Simulation summary

adsorbate-free C54-TiSi2(001) with respect to amorphous SiO2 with 4.1 surface OH groups/nm², initial uptake of (cyclopentadienyl)tris(dimethylamido)hafnium with no inhibitor, precursor gas at 10 Pa / transition-state theory on optB88-vdW//r2SCAN+rVV10 (no better than guessing on published processes) (remark: r2SCAN+rVV10 missed its lab check on sticking probabilities; first steps on ideal surfaces, not a film's selectivity; one patch of a glass that a learned potential made; the slab has a lower form; this approach missed its lab check on selectivity; uptake on TiSi2(001) may be too high) / log₁₀ of the uptake selectivity ratio, TiSi2(001) over SiO2, at 150 °C 0.0 / log₁₀ of the uptake selectivity ratio, TiSi2(001) over SiO2, at 250 °C -0.1